Relaxed structures from a DFT study of an ordered monolayer of the sulfonic acid C18H38O3S (R-SO3H → RSO3* + ½ H2, R = octadecyl) on bare TiN(100)

They can include metastable forms, forms that only their symmetry keeps from distorting, and reference structures, such as a clean host or a free molecule. Many lattices were held, and may come from another functional. Learned potentials proposed many of the starting structures, and made any amorphous part.

A slab (36 C, 74 H, 28 N, 6 O, 2 S and 28 Ti atoms), relaxed in rev-vdW-DF2 with the first 28 atoms held:
174
Lattice="-5.7992 7.4561 0 -5.7992 -3.3138 0 0 0 54" pbc="T T F"
Ti -6.214 -1.243 1
N -4.142 -0.829 1
Ti -2.071 -0.414 1
N 0 0 1
N -6.628 0.828 1
Ti -4.557 1.243 1
N -2.485 1.657 1
N -9.113 2.485 1
Ti -7.042 2.9 1
N -4.971 3.314 1
Ti -2.9 3.728 1
Ti -9.527 4.556 1
N -7.456 4.971 1
Ti -5.385 5.385 1
N -6.214 -1.243 3.112
Ti -4.142 -0.829 3.112
N -2.071 -0.414 3.112
Ti 0 0 3.112
Ti -6.628 0.828 3.112
N -4.557 1.243 3.112
Ti -2.485 1.657 3.112
Ti -9.113 2.485 3.112
N -7.042 2.9 3.112
Ti -4.971 3.314 3.112
N -2.9 3.728 3.112
N -9.527 4.557 3.112
Ti -7.456 4.971 3.112
N -5.385 5.385 3.112
Ti -6.233 -1.243 5.236
Ti -2.057 -0.392 5.234
Ti -8.682 0.413 5.231
Ti -4.551 1.243 5.233
Ti -7.059 2.879 5.228
N -4.972 3.313 5.249
Ti -9.544 4.547 5.223
N -7.458 4.972 5.245
Ti -5.369 5.397 5.215
N -4.142 -0.827 5.252
N -0.002 0.003 5.254
N -6.621 0.828 5.258
N -2.49 1.66 5.275
N -9.112 2.484 5.255
Ti -4.139 -0.82 7.244
Ti -4.978 3.306 7.242
Ti -7.459 4.966 7.236
N -6.196 -1.255 7.329
N -2.92 3.738 7.312
N -9.516 4.575 7.325
N -5.396 5.361 7.289
N -2.078 -0.422 7.375
Ti -6.63 0.84 7.367
N -4.551 1.246 7.365
Ti -2.48 1.665 7.398
Ti -9.11 2.488 7.357
N -7.042 2.912 7.37
Ti -5.801 7.446 7.358
O -6.726 0.672 9.405
O -5.651 7.179 9.403
O -9.33 2.59 9.456
O -2.375 1.991 9.551
S -4.836 6.176 10.154
S -7.172 -0.472 10.271
O -5.569 4.961 10.473
H -9.35 5.404 10.617
O -6.056 -1.205 10.83
H -8.931 0.774 11.262
H -6.92 2.217 11.358
H -8.146 4.319 11.351
C -9.134 4.785 11.506
C -7.981 0.366 11.638
C -10.209 3.711 11.658
H -2.085 -0.217 11.906
H -11.164 4.15 11.982
C -6.994 1.435 12.132
H -5.991 0.972 12.194
H -9.917 2.922 12.37
H -2.387 2.899 12.39
C -3.332 -1.778 12.752
H -4.277 -1.206 12.772
C -2.146 -0.82 12.833
H -6.01 3.744 12.943
H -7.01 6.046 12.88
H -6.588 -1.748 13.375
C -7.287 2.091 13.482
H -8.247 2.637 13.462
H -9.136 5.041 13.661
C -6.15 3.066 13.808
H -5.205 2.49 13.889
H -3.128 0.753 13.951
C -2.237 0.101 14.053
C -0.998 0.965 14.281
H -7.381 1.329 14.278
H -5.914 -3.004 14.415
H -4.984 5.453 14.405
H -5.498 0.059 14.81
H -2.421 -0.512 14.959
H -7.251 4.513 14.988
C -6.33 3.904 15.071
C -5.131 4.824 15.305
H -2.013 2.537 15.373
H -4.212 4.209 15.392
C -6.919 -1.424 15.492
C -5.686 -0.551 15.716
H -4.794 -1.197 15.829
H -9.679 3.924 15.802
H -6.475 3.248 15.951
H -4.429 1.885 16.232
H -1.313 1.284 16.401
H -6.158 6.357 16.435
C -5.25 5.73 16.528
C -9.828 3.314 16.717
H -6.712 0.997 16.831
H -8.919 2.685 16.807
C -5.804 0.369 16.931
C -4.585 1.267 17.137
H -3.677 0.64 17.23
H -8.557 5.744 17.189
H -5.401 5.113 17.435
H -3.341 3.707 17.654
H -5.035 -2.587 17.835
H -5.967 -0.244 17.841
C -9.928 4.24 17.927
C -8.705 5.138 18.105
H -7.796 4.51 18.197
H -5.616 2.798 18.272
C -4.7 2.178 18.36
H -1.634 0.12 18.596
C -3.489 3.088 18.56
H -2.575 2.469 18.652
H -10.075 3.634 18.843
H -8.045 2.214 19.087
H -3.913 -0.762 19.219
C -3.008 -1.391 19.316
H -4.848 1.558 19.267
C -1.785 -0.494 19.506
H -6.676 6.333 19.594
H -4.525 4.617 19.691
C -3.61 3.998 19.783
H -6.33 -1.359 20.035
C -8.199 1.594 19.991
H -7.287 0.974 20.088
H -8.96 5.458 20.229
H -6.962 4.039 20.53
H -2.799 1.049 20.635
C -1.892 0.42 20.726
H -3.762 3.376 20.688
C -6.471 -1.998 20.929
H -5.56 -2.624 20.996
H -9.239 3.123 21.117
C -8.326 2.503 21.214
C -7.117 3.412 21.43
H -5.24 0.442 21.485
H -6.204 2.793 21.524
H -2.046 -0.197 21.632
H -5.854 5.853 21.983
H -7.495 -0.506 22.114
H -8.482 1.88 22.118
C -6.574 -1.117 22.174
H -4.449 -0.808 22.45
C -5.371 -0.199 22.38
H -8.162 4.929 22.56
C -7.247 4.314 22.659
H -4.144 2.262 22.938
C -6.033 5.22 22.867
H -5.12 4.625 23.035
H -6.697 -1.763 23.065
H -6.413 1.29 23.548
C -5.489 0.686 23.621
H -7.402 3.686 23.556
H -6.164 5.886 23.735
C -4.284 1.606 23.814
H -3.357 1.023 23.936
H -5.615 0.044 24.512
H -4.398 2.25 24.7

A slab (36 C, 74 H, 28 N, 6 O, 2 S and 28 Ti atoms), relaxed in rev-vdW-DF2 with the first 28 atoms held:
174
Lattice="-5.7992 7.4561 0 -5.7992 -3.3138 0 0 0 54" pbc="T T F"
Ti -6.214 -1.243 1
N -4.142 -0.829 1
Ti -2.071 -0.414 1
N 0 0 1
N -6.628 0.828 1
Ti -4.557 1.243 1
N -2.485 1.657 1
N -9.113 2.485 1
Ti -7.042 2.9 1
N -4.971 3.314 1
Ti -2.9 3.728 1
Ti -9.527 4.556 1
N -7.456 4.971 1
Ti -5.385 5.385 1
N -6.214 -1.243 3.112
Ti -4.142 -0.829 3.112
N -2.071 -0.414 3.112
Ti 0 0 3.112
Ti -6.628 0.828 3.112
N -4.557 1.243 3.112
Ti -2.485 1.657 3.112
Ti -9.113 2.485 3.112
N -7.042 2.9 3.112
Ti -4.971 3.314 3.112
N -2.9 3.728 3.112
N -9.527 4.557 3.112
Ti -7.456 4.971 3.112
N -5.385 5.385 3.112
Ti -6.194 -1.244 5.236
Ti -2.064 -0.42 5.238
Ti -8.706 0.429 5.233
N -6.638 0.826 5.247
Ti -4.575 1.239 5.189
N -2.482 1.659 5.238
Ti -7.048 2.895 5.25
Ti -9.536 4.55 5.241
Ti -5.37 5.393 5.234
N -5.798 -3.312 5.262
N -4.133 -0.829 5.264
N -9.112 2.489 5.267
N -4.975 3.313 5.265
N -7.453 4.969 5.261
N -4.561 1.237 7.189
Ti -2.463 1.656 7.226
Ti -4.137 -0.79 7.348
Ti -6.674 0.819 7.324
Ti -4.956 3.268 7.343
N -9.509 4.581 7.342
Ti -7.444 4.972 7.269
N -5.397 5.369 7.307
Ti -5.793 -3.283 7.365
N -6.215 -1.242 7.363
N -2.062 -0.407 7.368
Ti -9.129 2.476 7.377
N -7.048 2.906 7.377
N -2.904 3.713 7.36
O -4.135 -0.01 9.499
O -6.445 0.839 9.519
O -9.478 2.483 9.482
O -4.604 2.475 9.496
O -11.34 4.11 9.507
S -5.036 1.112 9.905
S -4.967 6.192 10.14
O -5.946 5.123 10.265
H -8.259 3.795 11.111
H -2.76 1.245 11.264
C -4.876 1.141 11.682
C -10.255 3.312 11.806
H -3.448 2.749 11.878
C -8.929 4.067 11.943
H -9.09 5.158 11.871
H -5.044 0.104 12.017
C -3.467 1.653 12.008
H -5.677 1.791 12.07
H -10.182 2.322 12.285
H -11.115 3.837 12.255
H -6.253 4.139 12.606
H -6.726 -1.748 12.733
H -8.14 2.585 13.289
C -8.256 3.688 13.271
C -2.955 1.265 13.392
H -2.928 0.162 13.479
C -6.883 4.321 13.496
H -7.4 -0.377 13.619
C -1.551 1.83 13.611
H -6.986 5.423 13.566
H -8.923 3.93 14.123
H -4.153 4.144 14.12
H -4.654 -1.605 14.167
H -3.638 1.624 14.186
H -6.115 2.681 14.683
C -6.192 3.786 14.754
C -6.662 -1.976 14.88
H -0.789 0.232 14.852
C -4.797 4.367 14.994
H -4.863 5.473 15.045
C -5.268 -1.38 15.062
H -5.344 -0.275 15.105
H -7.888 0.898 15.606
H -6.828 3.982 15.64
H -8.343 5.984 15.604
H -1.486 1.577 15.763
H -4.051 2.738 16.213
C -4.547 -1.887 16.308
C -4.119 3.843 16.262
H -10.252 4.466 16.254
C -3.163 -1.272 16.5
C -8.523 1.113 16.488
H -8.593 2.218 16.543
H -3.257 -0.169 16.561
H -5.808 0.968 17.077
H -4.758 4.065 17.139
H -6.234 6.103 17.055
H -5.168 -1.683 17.202
H -7.757 -0.517 17.694
C -7.831 0.588 17.748
H -8.136 4.565 17.673
C -8.239 5.667 17.742
C -6.861 6.29 17.949
H -1.164 -0.065 18.019
C -6.437 1.178 17.965
H -6.512 2.282 18.025
H -3.715 1.047 18.548
H -9.934 2.893 18.517
H -3.066 -1.603 18.636
H -8.463 0.802 18.632
H -6.043 4.664 19.119
H -5.655 -0.454 19.155
C -5.736 0.649 19.217
C -6.144 5.766 19.191
C -4.346 1.246 19.436
C -10.564 3.072 19.409
H -4.427 2.35 19.505
H -10.665 4.173 19.489
H -1.622 1.126 20.035
H -7.838 2.974 19.998
H -6.367 0.854 20.105
H -6.774 5.95 20.084
H -3.556 -0.391 20.612
H -3.954 4.748 20.568
C -3.646 0.711 20.686
C -9.854 2.535 20.651
C -2.261 1.315 20.92
C -8.477 3.151 20.885
H -2.35 2.417 20.995
H -8.576 4.252 20.966
H -5.344 -2.102 21.533
H -5.762 3.063 21.487
H -4.692 6.024 21.54
H -4.282 0.9 21.572
H -7.678 1.509 22.045
H -1.473 -0.327 22.089
C -7.778 2.61 22.132
C -1.568 0.774 22.171
C -5.987 -1.932 22.419
C -6.401 3.223 22.378
H -6.083 -0.832 22.514
H -6.501 4.322 22.483
H -8.42 2.784 23.017
H -3.663 3.12 22.978
H -9.049 5.417 23.037
H -2.211 0.956 23.054
H -5.602 1.562 23.505
C -5.698 2.659 23.613
H -10.998 3.87 23.565
C -5.292 -2.488 23.663
C -4.321 3.279 23.848
C -3.914 -1.871 23.901
H -3.988 -0.781 24.049
H -4.399 4.367 24.005
H -5.936 -2.316 24.546
H -6.338 2.821 24.5
H -3.822 2.847 24.73
H -9.222 5.158 24.79
